DFT results

Within r²SCAN ΔSCF on r²SCAN+rVV10 geometries, an I atom (bonded to Hf) of intact adsorbed HfI4 on bare Ge(100) p(2×2) surface with tilted dimers (coverage 0.78 × 10¹⁴ cm⁻²) (remark: not checked against measurements; less sure, as electrons probably drifted into a level that the hole pulls down; a charge-transfer final state, so the main line may lie higher) is found to have a ΔBE(I 3d5/2) vs. I bonded to Hf in HfI4(g) of -1.75 eV and an electronic relaxation part of the iodine 3d5/2 XPS shift, referenced to I attached to Hf in HfI4 vapour of -1.71 eV.